Simulation summary

In interstitial in a-Si$_{2}$N$_{2}$O, in the 0 charge state, mean over the most stable site of each cell by r²SCAN+rVV10 on r²SCAN geometries (remark: not checked against measurements; a learned potential made the glass; charge or spin leaves the guest in some cells; the guest binds to a flaw of the glass in some cells) => dissolution energy relative to bulk In 1.57 eV, solution energy (atomic In reference) -1.08 eV